DFT results

PBE0-D3(BJ) predicts that the gas-phase reaction BCl2(O2CH) → BCl2 + O2CH has a shortest B-O distance to the leaving ligand in the reactant of 1.365 Å, an upper end of the range of B–O distances to the leaving ligand in the optimized reactant structure of 2.923 Å, a total bond order to the leaving ligand (Wiberg-Mayer analysis) of 1.05, a relaxed force constant of the cleaved bond, before cleavage of 543 N/m, an atoms-in-molecules (AIM) charge on the leaving ligand in the reactant of -0.80 e and a De to unrelaxed fragments of 553 kJ/mol.